Task: estimate the CCSD(T)//PBE0-D3(BJ) result for the gas-phase reaction AlF2I → AlFI + F (remark: not checked against measurements).
Answer: reaction enthalpy at 298 K 639.3 kJ/mol

Q: What does r2SCAN+rVV10 give for a free-standing (001) slab of nonpolar orthorhombic (Pbcn) Hf₀.₅Zr₀.₅O₂ with 6 cation layers (Miller indices referred to a 5.0 × 5.7 × 5.2 Å cell, alternating Hf and Zr planes, clean surface) (remark: not checked against measurements)?
A: The mean cation Bader charge in cation layer 1 (counted from the surface, mean of both faces) is 2.60 e, the mean cation Bader charge in cation layer 2 (counted from the surface, mean of both faces) is 2.67 e and the mean cation Bader charge in cation layer 3 (counted from the surface, mean of both faces) is 2.68 e.